AlH₃Br* → AlH₃* + Br* on Mo(110) / rev-vdW-DF2 (remark: this method missed its lab check; a bond is so stretched that an adsorbate may be little more than its pieces; no saddle, as the path falls straight to the products; further bonds break past the saddle) / energy of the proposed path's top above the adsorbed reactant: 0.13 eV